Calculations on dolomite-type SrSnB2O6 (temperature: 1200) with PET-MAD corrected by r²SCAN, by classical dynamics at 300 K yield a linear thermal expansion at 300 K in dynamics under a potential corrected by DFT of 7.1 10⁻⁶/K.

With PET-MAD corrected by r²SCAN, by classical dynamics at 300 K, we obtain for defect pyrochlore TaTlO3 (temperature: 1200) a linear thermal expansion at 300 K in dynamics under a potential corrected by DFT of 8.1 10⁻⁶/K.

Calculations on UTiO5 (space group C2/c) (temperature: 1200) with PET-OMat corrected by r²SCAN, by classical dynamics at 300 K yield a linear thermal expansion at 300 K in dynamics under a potential corrected by DFT of 6.7 10⁻⁶/K.

With PET-MAD corrected by r²SCAN+U, by classical dynamics at 300 K, we obtain for Nb4Co2O13 (space group C2/m) (temperature: 1200) a linear thermal expansion at 300 K in dynamics under a potential corrected by DFT of 3.8 10⁻⁶/K.

Calculations on V4Co2O13 (space group C2/m) (temperature: 1200) with PET-MAD corrected by r²SCAN+U, by classical dynamics at 300 K yield a linear thermal expansion at 300 K in dynamics under a potential corrected by DFT of 4.8 10⁻⁶/K.

Calculations on BeZnSi2O6 (space group C2) (temperature: 1200) with PET-MAD corrected by r²SCAN, by classical dynamics at 300 K yield a linear thermal expansion at 300 K in dynamics under a potential corrected by DFT of 1.3 10⁻⁶/K.

With PET-MAD corrected by r²SCAN, by classical dynamics at 300 K, we obtain for ArSi3O6 (space group R-3m) (temperature: 1200) a linear thermal expansion at 300 K in dynamics under a potential corrected by DFT of -4.3 10⁻⁶/K.

With PET-MAD corrected by r²SCAN, by classical dynamics at 300 K, we obtain for NeSi3O6 (space group R-3m) (temperature: 1200) a linear thermal expansion at 300 K in dynamics under a potential corrected by DFT of 8.7 10⁻⁶/K.

With PET-MAD corrected by r²SCAN, by classical dynamics at 300 K, we obtain for BeSiO3 (space group Aem2) (temperature: 1200) a linear thermal expansion at 300 K in dynamics under a potential corrected by DFT of 7.8 10⁻⁶/K.

Calculations on La(OH)3·H2O (space group Pm) (temperature: 800) with PET-MAD corrected by r²SCAN+D4, by classical dynamics at 300 K yield a linear thermal expansion at 300 K in dynamics under a potential corrected by DFT of 14.4 10⁻⁶/K.

Calculations on Ta2BaO6 (space group Cmcm) (temperature: 1200) with PET-MAD corrected by r²SCAN, by classical dynamics at 300 K yield a linear thermal expansion at 300 K in dynamics under a potential corrected by DFT of 9.2 10⁻⁶/K.

With PET-OMat corrected by r²SCAN, by classical dynamics at 300 K, we obtain for zircon-type VNdO4 a linear thermal expansion at 300 K in dynamics under a potential corrected by DFT of 4.9 10⁻⁶/K.

Calculations on VAlO4 (space group P-1) (temperature: 800) with PET-MAD corrected by r²SCAN, by classical dynamics at 300 K yield a linear thermal expansion at 300 K in dynamics under a potential corrected by DFT of 6.2 10⁻⁶/K.

With PET-OMat corrected by PBEsol, by classical dynamics at 300 K, we obtain for InPrN2 (space group Pna21) (temperature: 1200) a linear thermal expansion at 300 K in dynamics under a potential corrected by DFT of 5.9 10⁻⁶/K.